{"formula": "an extra Ru atom in amorphous silicon oxycarbide with 9% C and no H", "case": "charge +1, Fermi level at mid-gap, mean over cells' lowest sites", "xc": "PBEsol on r2SCAN geometries", "remark": "not checked against measurements; the glass is a bond-switching model; this method may prefer other sites", "solution energy with respect to elemental bulk Ru [eV]": 4.81, "solution energy relative to an isolated Ru atom [eV]": -2.96}
{"formula": "Mo atom inserted into amorphous Mo2C", "case": "relaxed from the largest voids, mean over sites", "xc": "RPBE on r2SCAN geometries", "remark": "not checked against measurements; a learned potential made the glass", "solution energy with respect to elemental bulk Mo [eV]": 0.90}